Compound & Case & Functional & Remark & Change in specific resistance relative to the clean grain boundary [fΩ m²] & RA product [fΩ m²] & Mean probability of electron backscattering at the interface [%] & Areal Landauer conductance [×10¹⁵ S/m²] \\
\hline
C in fcc Cu (at the Σ7 (321)[-111] STGB) & interstitial, 4.18 solute atoms per nm² & PBEsol + Landauer transport & the same calculation in r2SCAN missed its lab check on pure metals' clean boundaries; may not be converged & 0.377 & 0.532 & 37.9 & 0.7111 \\